{"compound": "LuMn₄Al₈ (001)", "space_group": "I4/mmm", "method": "DFT-r2SCAN", "workfunction [eV]": 3.60}
{"compound": "NbVGeC (10-10)", "space_group": "P-3m1", "method": "DFT-r2SCAN", "workfunction [eV]": 3.99}
{"compound": "ScIn₂ (131)", "space_group": "Cmmm", "method": "DFT-r2SCAN", "workfunction [eV]": 4.06}
{"compound": "YRh₅ (11-22)", "space_group": "P6/mmm", "method": "DFT-r2SCAN", "workfunction [eV]": 4.33}